Al5As4LiS2 (No. 26), Ge replacing As / r2SCAN+rVV10, against HSE06's band edges / dopant acceptor level above the valence-band top 0.40 eV / defect's deepest level, from the nearer band edge 0.40 eV
Al5As4LiSe2 (No. 26), Ge replacing As / r2SCAN+rVV10, against HSE06's band edges / dopant acceptor level above the valence-band top 0.44 eV / defect's deepest level, from the nearer band edge 0.44 eV
Ba2HfO8Sc2Sr2Te2Zn (No. 119), N replacing O / r2SCAN, against HSE06's band edges / dopant acceptor level above the valence-band top 0.27 eV / defect's deepest level, from the nearer band edge 0.27 eV
AgBa4F4LiNa2Te4 (No. 16), K replacing Ba / r2SCAN+rVV10, against HSE06's band edges / dopant acceptor level above the valence-band top 0.41 eV / defect's deepest level, from the nearer band edge 0.41 eV
ordered TlBr0.25Cl0.75 (No. 229), S replacing Cl / r2SCAN+rVV10, against HSE06's band edges / dopant acceptor level above the valence-band top 0.84 eV / defect's deepest level, from the nearer band edge 0.84 eV
AlCKS6Si3 (No. 160), B replacing C / r2SCAN+rVV10, against HSE06's band edges / dopant acceptor level above the valence-band top 0.59 eV / defect's deepest level, from the nearer band edge 0.59 eV
NdS2Tl (No. 166), P replacing S / r2SCAN+rVV10, against HSE06's band edges (remark: 4f levels left out) / dopant acceptor level above the valence-band top 0.04 eV / defect's deepest level, from the nearer band edge 0.04 eV
Mg3ZnO4 (Cm), Li on Mg's site / r2SCAN, against HSE06's band edges / dopant acceptor level above the valence-band top 0.39 eV / defect's deepest level, from the nearer band edge 0.39 eV
HfO3Sn (No. 14), N replacing O / r2SCAN+rVV10, against HSE06's band edges / dopant acceptor level above the valence-band top 0.45 eV / defect's deepest level, from the nearer band edge 0.45 eV
Be3Te4Zn (No. 31), Sb replacing Te / r2SCAN, against HSE06's band edges / dopant acceptor level above the valence-band top 0.49 eV / defect's deepest level, from the nearer band edge 0.49 eV
LiZnI3 (P1), Te on I's site / r2SCAN+rVV10, against HSE06's band edges / dopant acceptor level above the valence-band top 0.89 eV / defect's deepest level, from the nearer band edge 0.89 eV
Ag3BiCl6 (No. 148), Pb replacing Bi / r2SCAN, against HSE06's band edges / dopant acceptor level above the valence-band top 0.93 eV / defect's deepest level, from the nearer band edge 0.93 eV
Ga4O9Rh2 (No. 165), Zn replacing Ga / r2SCAN, against HSE06's band edges / dopant acceptor level above the valence-band top 0.65 eV / defect's deepest level, from the nearer band edge 0.65 eV
BCu2KS3 (No. 62), P replacing S / r2SCAN, against HSE06's band edges (remark: relaxed again to a c axis 8% longer than its try's) / dopant acceptor level above the valence-band top 1.21 eV / defect's deepest level, from the nearer band edge 1.21 eV
AgAlSSe (No. 1), Be replacing Al / r2SCAN+rVV10, against HSE06's band edges / dopant acceptor level above the valence-band top 0.55 eV / defect's deepest level, from the nearer band edge 0.55 eV
Al2InP3 (No. 36), Si replacing P / r2SCAN, against HSE06's band edges / dopant acceptor level above the valence-band top 0.64 eV / defect's deepest level, from the nearer band edge 0.64 eV
O9PtSr3Ti2 (No. 165), Na replacing Sr / r2SCAN, against HSE06's band edges / dopant acceptor level above the valence-band top 0.39 eV / defect's deepest level, from the nearer band edge 0.39 eV
AlCNSi (No. 156), Be replacing Al / a hydrogen-like model (on r2SCAN+rVV10's band mass) (remark: a hydrogen-like estimate) / dopant acceptor level above the valence-band top 0.16 eV / defect's deepest level, from the nearer band edge 0.16 eV